Calculated properties

Crystal; Case; Theory; Remark; Isotropic ²⁹Si hyperfine parameter A_iso [MHz]; Anisotropic ²⁹Si hyperfine constant b (A∥ = a + 2b) [MHz]
Si; H–Zn defect pair (Hᵢ–Zn_Si), charge 0, spin 1/2, about C1 symmetry, nucleus: Si with 4 Si at 2.35 to 2.36 Å, 3.76 Å from the atom with the most spin; r2SCAN on HSE06 geometries; "probably depends on the cell's size; the isotropic part lacks core polarization"; -9.34; -3.42